DFT results

ωB97X-D3(BJ) gives gaseous HfCp (name: (cyclopentadienyl)hafnium) a Hf Hirshfeld charge of 0.15 e, a charge on the Cp moiety from Hirshfeld population analysis of -0.15 e, a Hirshfeld ρs(Hf) of 0.82 and a Hirshfeld spin population on the Cp ligand of 0.18. HSE predicts that LuRhGe in Pnma (r2SCAN structure, axes b < a < c) has a Sharvin conductance per unit area through the (001) plane of 0.237 ×10¹⁵ S/m², a Sharvin conductance per unit area through the (100) plane of 0.233 ×10¹⁵ S/m², a Sharvin conductance per unit area through the (010) plane of 0.324 ×10¹⁵ S/m², a Sharvin conductance per unit area through the (110) plane of 0.301 ×10¹⁵ S/m², a Sharvin conductance per unit area through the (101) plane of 0.254 ×10¹⁵ S/m² and a Sharvin conductance per unit area through the (011) plane of 0.320 ×10¹⁵ S/m². r2SCAN+rVV10 predicts that wurtzite GaN doped with 25% In on the cation sites (stress-free, one quasi-random Ga36In12N48 cell, single domain) (remark: not checked against measurements) has an elastic modulus C11 of 318 GPa, an elastic modulus C12 of 130 GPa, an elastic modulus C13 of 100 GPa, an elastic modulus C33 of 344 GPa and an elastic modulus C44 of 81 GPa. r2SCAN+rVV10 gives SiH3(NEt2) adsorbed on bare cubic TaN(100), distorted (coverage 0.65 per nm², intact) (remark: the thin slab distorts; the surface is metastable, as it has a lower form; at best metastable, as a reacted form is lower in r2SCAN+rVV10) a q_ads (Bader, net) of 0.18 e and a change in surface work function due to the adsorbate of -0.35 eV. ωB97M-V/SMD//B3LYP-D4 predicts that the first intermediate in the aqueous cleavage of the Ti-N bond of Ti(OH)3-NHTi(OH)3 (a cluster model of the oxidised surface of a nitride of Ti) by Cl⁻ (3 further explicit waters, etchant at 1 mol/L, a path on which the metal first binds the new group; at this point: with the bond whole and a new group other than water on the metal) has a Wiberg bond index (WBI) for the Ti-N bond to the departing group of 0.89, a net atomic charge of the titanium centre from intrinsic atomic orbitals of 1.41 e, an IAO charge on the leaving N of -0.97 e and a Wiberg bond order (WBO) of the new titanium–chlorine bond of 0.32. RPBE gives adsorbed SiH4 on bare Ta(110) (coverage 0.81 per nm², reacted: split into SiH (on Ta) and 3 × H (on Ta), 3 Si-H bonds opened) a shortest Si-Ta bond length between adsorbate and surface of 2.56 angstrom. r2SCAN on r2SCAN+rVV10 geometries gives a surface O atom (bonded to H and 3 Mo; 0.2 Å above the adsorbate-free surface's top heavy atom) beside reacted hexafluoroacetylacetone (enol) (split into C5HF6O2 (on Mo) and H (on O)) on Mo(110) with half a monolayer of O adsorbed at three-fold hollows in a (2×1) pattern (coverage 0.89 per nm²) (remark: other products may be lower) a ground-state q_Bader(O) of -1.28 e and a Bader charge of O with the core hole (hole charge included) of -1.03 e. rev-vdW-DF2 gives the reaction RuO4* → RuO3* + O* on Ru(0001) precovered with 7.9 CO per nm² (1.02 nm² cell) (remark: this method missed its lab check on clean surfaces' barriers; a bond is so stretched that an adsorbate may be little more than its pieces; an adsorbed state may be short-lived; it may split as it lands; a ligand has nearly left the adsorbed molecule; the top lies below the separated reactants or products) an activation barrier relative to the adsorbed reactant of -0.04 eV. r²SCAN predicts that an O atom (bonded to 2 In, 1 Ga and 1 Zn; 3.03 Å from the defect) at an O vacancy (charge 0; the missing O was bonded to 2 In and 1 Ga; nearest metals Ga at 1.9 Å, In at 1.9 Å, In at 2.4 Å, Zn at 3.3 Å and Zn at 3.4 Å) in a-InGaZnO4 (low density, 4.75 g/cc) (remark: such values missed their lab check; a learned potential made the glass; the structure isn't a minimum in HSE06) has a ¹⁷O QCC (C_Q) of -2.29 MHz and an EFG asymmetry parameter η of 0.38. binary-encounter-Bethe (BEB) theory on Hartree-Fock orbitals with an ωB97M-V threshold predicts that gaseous Ru(dmpd)2 (name: bis(2,4-dimethylpentadienyl)ruthenium) (remark: not checked against measurements; Hartree-Fock's electronic state may differ from DFT's) has a σ_ion (total, electron impact, 50 eV) of 37.3 Å², a σ_ion (total, electron impact, 70 eV) of 39.5 Å², a σ_ion (total, electron impact, 100 eV) of 38.4 Å², a σ_ion (total, electron impact, 200 eV) of 30.5 Å², a σ_ion (total, electron impact, 500 eV) of 17.9 Å² and a σ_ion (total, electron impact, 1000 eV) of 10.9 Å². ωB97M-V/SMD//B3LYP-D4 gives the third saddle point along the reaction path for Ti–O bond rupture by HCl in water-solvated Ti(OH)3-OTi(OH)3 (cluster model for TiO2) (3 further explicit waters, etchant at 1 mol/L, its parts already together, a path on which the metal first binds the new group; at this point: Ti-O breaks) a Wiberg bond index (WBI) for the Ti-O bond to the departing group of 0.07, a net atomic charge of the titanium centre from intrinsic atomic orbitals of 1.40 e and an IAO charge on the leaving O of -0.78 e. r2SCAN+rVV10 predicts that a rutile TiO2 supercell (8 formula units) with 2 Y and 1 W substituting for Ti atoms (lowest arrangement found, stress-free, space group Imm2) (remark: not checked against measurements) has a largest deviation of O from its ideal lattice site of 0.30 angstrom. r2SCAN+rVV10//rev-vdW-DF2 predicts that the reaction Rh(acac)(CO)2(g) + Al(C2H5)3(g) → RhAl(s) + CH3CCC(CH3)O(g) + CH3CHO(g) + 2 C2H4(g) + 2 CO(g) + 2 H2(g) (acac: acetylacetonate) (remark: this method missed its lab check, putting depositions too far uphill) has an E_elec(products) − E_elec(reactants) of 4.38 eV, a Gibbs reaction energy at 200 °C, all gases at 1 bar each of -0.39 eV, a Gibbs reaction energy at 300 °C, all gases at 1 bar each of -1.24 eV and a Gibbs reaction energy at 400 °C, all gases at 1 bar each of -2.08 eV. GGA-PBEsol predicts that Va_Ti-mediated Zr_Ti diffusion in hcp titanium (path: the lowest for long-range travel) has a migration energy barrier of 0.62 eV. scalar-relativistic MP2 predicts that a two-atom system of uncharged Ca and Se in free space (lowest electronic state found, spin-unrestricted) (remark: unlike r2SCAN's) has a N↑ − N↓ at 1.2 Å separation of 0.00. B3LYP-D4/C-PCM gives the third transition state in the aqueous cleavage of the Si-N bond of Si(NH2)3-N(SiH3)2 (a cluster model of silicon nitride) by water (helped by H2SO4) (3 further explicit waters, etchant at 1 mol/L, its parts already together, associative path; at this point: H transfer) a Si(central)–N(leaving) bond length of 1.823 angstrom and an imaginary frequency (absolute value) of 1047 cm-1. transition-state theory on HSE06-D3(BJ)//r2SCAN+rVV10 predicts that the reaction O-H* + MoO2Cl2 → O-MoO2Cl* + HCl at a full inhibitor layer of iodoethane (bound by EtI + H* → C2H5* + HI; 4.5 per nm²), less one molecule per cell, on non-crystalline Al2O3 with 7.2 surface OH groups per square nanometer (1.11 nm² cell, gas at 10 Pa) (remark: not checked against measurements; one patch of a glass that a learned potential made; the slab has a lower form; with estimated vibrations) has a log10 of the site-normalised net rate (s⁻¹) at 250 °C, parallel reactions not considered of 3.4, a log10 of the site-normalised net rate (s⁻¹) at 400 °C, parallel reactions not considered of 2.5 and a log10 of the site-normalised net rate (s⁻¹) at 550 °C, parallel reactions not considered of 1.9. r2SCAN+rVV10//rev-vdW-DF2 predicts that the dissociation of adsorbed MoO into adsorbed Mo and O on Si-terminated Mo5Si3(110) (remark: the same calculation in rev-vdW-DF2 missed its lab check; the saddle has no imaginary mode on a rigid slab) has an activation barrier relative to the adsorbed reactant of 0.72 eV. transition-state theory on optB88-vdW//r2SCAN+rVV10 gives the reaction Mo(PhEt)2 → C16H19Mo* + H* (by C-H scission; Mo(PhEt)2 = bis(ethylbenzene)molybdenum) at a full inhibitor layer of pyridine (bound by pyridine → C5H4N* + ½ H2; 4.7 per nm²) on pristine W(110) (1.48 nm² cell, gas at 10 Pa) (remark: not checked against measurements; a structure isn't fully relaxed; assumes that the H is carried off; the inhibitors move aside, over an unknown barrier; with estimated vibrations) a log10 of the site-normalised net rate (s⁻¹) at 150 °C, parallel reactions not considered of -14.1, a log10 of the site-normalised net rate (s⁻¹) at 250 °C, parallel reactions not considered of -12.0 and a log10 of the site-normalised net rate (s⁻¹) at 350 °C, parallel reactions not considered of -10.5. transition-state theory on rev-vdW-DF2//r2SCAN+rVV10 gives the reaction N-H* + hexyne → N-(hexyne·H)* (hexyne = 3-hexyne) on β-Si3N4(0001) with 6.0 OH/nm² and 6.0 NH/nm² (1.50 nm² cell, gas at 10 Pa) (remark: this method missed its lab check on sticking probabilities; a higher saddle may lie on the way; an unconfirmed saddle; the slab has a lower form; with estimated vibrations) a log10 of the rate constant from the adsorbed state in s⁻¹ at 250 °C of -21.7. r2SCAN+rVV10 gives the band of the O-H stretch of OH bonded to Ge (2 modes per cell) at the reacting site after the step O-H* + MoO2Cl2 → O-MoO2Cl* + HCl on 2×1-reconstructed (100) face of germanium with each row consisting of identically oriented OH–Ge–Ge–H dimers (1.3 nm² cell) (remark: the product may have lower forms) a harmonic vibrational frequency of the band's lowest mode of 3761 cm-1 and a highest harmonic frequency in the band of 3774 cm-1. HSE06 on r2SCAN geometries gives a Zn atom (bonded to 4 O; 3.88 Å from the defect) at interstitial H (charge -1; as H on metal; nearest metals Zn at 1.7 Å, In at 1.8 Å, Zn at 2.5 Å, In at 2.8 Å and Zn at 3.3 Å) in amorphous In-Zn-O with In:Zn = 1:1 (remark: such values missed their lab check; a learned potential made the glass; usually not the lowest form at this charge) a ⁶⁷Zn quadrupole coupling C_Q (eQV_zz/h) of -26.1 MHz. LAK on r2SCAN geometries predicts that an O atom (bonded to 2 In and 1 Ga; 2.78 Å from the defect) at interstitial H (charge +1; as a hydroxyl; nearest metals In at 2.7 Å, In at 2.8 Å, In at 2.8 Å, Ga at 3.0 Å and In at 3.2 Å) in amorphous In-Ga-O with In:Ga = 3:1 (remark: such values missed their lab check; a learned potential made the glass; includes a lasting rearrangement of the glass) has a ¹⁷O QCC (C_Q) of 4.26 MHz. r²SCAN gives WSi2 in I4/mmm (C11b structure, in shear on (010) along [100], other stresses relaxed) (remark: this method missed its lab check; in r2SCAN an instability sets in before the peak) a τ_ideal (true shear stress, first peak) of 37.9 GPa and a ratio of ideal shear strength to shear modulus of 0.173. r²SCAN predicts that incorporated water (one molecule, as H2O or two hydroxyls) in amorphous In-Ga-Zn-O with [In]:[Ga]:[Zn] = 10:1:1 (at a site beside a void where it rests at charge 0 as two hydroxyls, with O bonded to In at 2.24 Å, In at 2.24 Å, In at 2.25 Å, and O bonded to Zn at 1.95 Å, In at 2.15 Å) (remark: a learned potential made the glass; not checked against measurements, and a related check on crystals missed; one site in one model) has a relative energy of the two-OH form (intact molecule taken as zero) of -0.30 eV. r2SCAN+rVV10 predicts that one HF molecule in amorphous carbon-doped silicon oxide (SiCOH) with a methyl/Si molar ratio of unity (represented by Si22C22O33H66) (at one cell's bottleneck, centred 1.32 Å from the nearest atom of the undisturbed glass, closest contact H to O 1.54 Å, at the transition state) (remark: the glass is a bond-switching model; a lower path may be missing) has a QTAIM charge of the molecule of -0.06 e, a bond length of the molecule of 0.965 angstrom, a maximum host-atom displacement of 1.12 angstrom and a strain energy E_strain of the host glass of 0.33 eV. r2SCAN-D4//ωB97X-D3(BJ) gives the gas-phase ion-pair formation e⁻ + NsBu2 → CH3CH2CH(CH3)N⁺ (rearranged) + CH3CHCH2CH3⁻ + e⁻ (parent molecule: di-sec-butylaminyl radical) (remark: not checked against measurements) a 0 K thermochemical threshold energy of 9.32 eV. HSE06 + Boltzmann transport with a constant relaxation time predicts that rock-salt hafnium(IV) carbide in Fm-3m (r2SCAN structure) (remark: the same calculation in r2SCAN missed its lab check on Hall coefficients for a constant mean free path; the mean Hall coefficient's sign depends on the scattering that is assumed) has a normal Hall coefficient at 295 K (low field, negative for n-type conduction) of -3.10 ×10⁻¹⁰ m³/C. r2SCAN+rVV10 gives a shorted capacitor of tetragonal (P4mm) BaTiO3 (001) between Ag(001) electrodes (17 cation planes thick, ending in TiO2, fcc Ag strained to fit the film, abrupt single-domain model, planes counted from the interface that the polarization points away from) (remark: not checked against measurements) an electronic density of states D(EF) in cation layer 7 of 0.22 per eV per cation, an electronic density of states D(EF) in cation layer 8 of 0.0039 per eV per cation, an electronic density of states D(EF) in cation layer 9 of 0.43 per eV per cation, an electronic density of states D(EF) in cation layer 10 of 0.0077 per eV per cation, an electronic density of states D(EF) in cation layer 11 of 0.83 per eV per cation and an electronic density of states D(EF) in cation layer 12 of 0.012 per eV per cation. PBE0-D3(BJ)/SMD//B3LYP-D4 predicts that the aqueous reaction HBr + Ga(OH)2(NHGa(OH)2(H2O))(H2O) → Ga(OH)2(NH2)(H2O) + GaBr(OH)2(H2O) (undissociated molecules at 1 mol/L in pure water, no explicit solvent) (remark: checked against only a few measurements) has a Gibbs free energy of reaction at 25 °C of -84.0 kJ mol⁻¹. r2SCAN+rVV10 gives Ru(EtCp)2 adsorbed on chlorinated monoclinic HfO2(-111), with 2.3 terminal Cl and 6.9 bridging Cl per nm² (coverage 0.76 per nm², intact) (remark: not checked against measurements) an adsorption energy E_ads (negative = exothermic) of -0.68 eV. ωB97M-V//ωB97X-D3(BJ) gives the gas-phase dissociative electron attachment e⁻ + Ta(NtBu)(NH2)3 → Ta(NH2)3 + NtBu⁻ (remark: not checked against measurements) a 0 K thermochemical threshold energy of 5.77 eV.